According to DFT-PBEsol, the (100) Co2Pd2Ni5 surface [C2/m] (15.4 Å film) has a specific surface energy of 2.94 J m⁻². At the DFT-PBEsol level, the (110) surface of Y5Bi4Se [I4/m] (13.7 Å film) shows a specific surface energy of 0.86 J m⁻².